Simulation summary

OH-terminated disordered RuO2 layer on Ru(0001) at 3.8 OH/nm², modelling native ruthenium oxide, reaction OH* + aniline → NHPh* + H2O, 1.57 nm² supercell, gas pressure 10 Pa by transition-state theory on rev-vdW-DF2//r2SCAN+rVV10 (remark: this method missed its lab check on sticking probabilities; a lower path may exist; its electronic state is in doubt; no saddle was found; one patch of a glass that a learned potential made) → lg of the reactive collision probability at the surface at 250 °C -2.6
MeSO3H adsorbed on amorphous Si2N2O with 1.7 NH2, 3.4 OH and 3.4 NH per nm², adsorbed as the whole molecule, 0.85 per square nanometre by ωB97M-V//r2SCAN+rVV10 (remark: not checked against measurements; one small patch, and a learned potential made the glass; the surface is metastable, as it has a lower form; at best metastable, as a reacted form is lower in r2SCAN+rVV10) → energy of adsorption, negative when adsorption is favorable -1.13 eV
decomposition of adsorbed SiH2N(C(CH3)(NCH3))(CH3) to adsorbed SiHN(C(CH3)(NCH3))(CH3) and an adsorbed hydrogen atom on the silicon-terminated (111) surface of NiSi2 by rev-vdW-DF2 (remark: not checked against measurements) → reaction energy at infinite separation of the adsorbed species -0.04 eV
gas-phase reaction NiCl2 + NH3 → NiCl(NH2) + HCl by ωB97M(2)//PBE0-D3(BJ) (remark: not checked against measurements) → ΔH_rxn at 298 K 75.7 kJ mol⁻¹